compound  symmetry  system  functional  result
Au$_2$Ga  Fm$\bar{3}$m  -  SCAN  density of states within about 0.2 eV of the Fermi level 0.329 states/eV per atom; mean Fermi velocity 13.27 10⁵ m/s
NiRh$_7$Pd$_2$  C2  +1.6% biaxial strain in the (001) plane  hybrid DFT (HSE06)  density of states within about 0.2 eV of the Fermi level 0.540 states/eV per atom; spin polarisation near the Fermi level -54.11 %; largest spin moment on one atom 1.474 μB
Ir$_4$CuNi$_3$  Fmm2  -  DFT-PBEsol  density of states within about 0.2 eV of the Fermi level 1.253 states/eV per atom
HfIr$_5$Al$_4$  P4/mmm  +0.75% uniaxial strain along [001]  BLYP  density of states within about 0.2 eV of the Fermi level 0.223 states/eV per atom
VTiSi$_4$  F222  -3% biaxial strain in the (001) plane  DFT-PBEsol  density of states within about 0.2 eV of the Fermi level 0.346 states/eV per atom; energy relative to the unstrained cell 30.64 meV/atom; mean in-plane stress, positive in tension -13.38 GPa
Sc4Pt2PdNi  R-3m  -  DFT-PBEsol  density of states within about 0.2 eV of the Fermi level 0.669 states/eV per atom
TaSbRh$_6$  P4/mmm  -1.2% uniaxial strain along [110]  rMS-RPBEl  density of states within about 0.2 eV of the Fermi level 0.540 states/eV per atom
MnFe$_4$Co$_2$Pd  I4/mmm  -  DFT-PBEsol  density of states within about 0.2 eV of the Fermi level 0.848 states/eV per atom; spin polarisation near the Fermi level -31.83 %; largest spin moment on one atom 2.709 μB; orbital moment of the most magnetic element 0.056 μB; shear modulus (Hill average) 78.52 GPa; Young's modulus (Hill average) 208.4 GPa
Co$_2$PdSi$_2$  P4/mbm  -1.2% biaxial strain in the (100) plane  TASK  density of states within about 0.2 eV of the Fermi level 0.475 states/eV per atom
Nb4SiC5  R3m  -  r2SCAN+rVV10  density of states within about 0.2 eV of the Fermi level 0.628 states/eV per atom
Pb$_2$PtO$_2$F$_2$  I4/mmm  -  OFR2  density of states within about 0.2 eV of the Fermi level 0.404 states/eV per atom
AgCo$_4$Ni$_3$  P3m1  -2.25% biaxial strain in the (0001) plane, other dimensions held  DFT (r2SCAN)  density of states within about 0.2 eV of the Fermi level 0.883 states/eV per atom; spin polarisation near the Fermi level -68.80 %; largest spin moment on one atom 1.850 μB; energy relative to the unstrained cell 19.35 meV/atom; mean in-plane stress, positive in tension -12.42 GPa